First-principles data

Compound, Space group, System, Functional, Calculated energy band gap [eV]
GeHfSe, P4/nmm, -, LAK, 0.00
tantalum tungsten vanadium sulfide TaWV2S8, Pmm2, "(010) in-plane biaxial strain of +2.4%, no out-of-plane cell relaxation", r2SCAN+D3(BJ), 0.00